Computed values

| Crystal | Symmetry | Case | Theory | Bulk modulus B [GPa] | measured |
|---|---|---|---|---|---|
| Ni2Cu3Al3 | P-6m2 | - | MACE-MPA-0 (machine-learned potential) | 130 | - |
| ZrPtGe | F-43m | - | PET-OMat-S (machine-learned potential) | 142 | - |
| Au | Fm-3m | - | optB88-vdW | 143 | bulk modulus = 171 GPa (fcc, 298 K, from elastic constants) |
| wurtzite gallium(III) phosphide | P63mc | - | WC | 87 | GaP (zincblende, F-43m): bulk modulus = 88 GPa |
| rock-salt indium(III) nitride | Fm-3m | - | DFT (PBEsol) | 182 | bulk modulus = 170 GPa (rocksalt) |
| Al4P3Sb | Amm2 | fixed Al4P3As cell | DFT (PBE) | 93 | - |
| bcc niobium metal | - | - | DFT (PBE) | 170 | bulk modulus = 169 GPa (bcc) |
| In2GaSb3 | I-4m2 | - | PBE+D3(BJ) | 44 | - |
| SnSiO4 | C2 | - | DFT (PBEsol) | 22 | - |
| CdMg4S4Te | R3m | - | PET-OMat-S (machine-learned potential) | 48 | - |
| WHfCN | P4/mmm | fixed TiHfCN cell | SevenNet-l3i5 (machine-learned potential) | 267 | - |
| In4GaAs5 | R3m | - | MACE-MPA-0 (machine-learned potential) | 53 | - |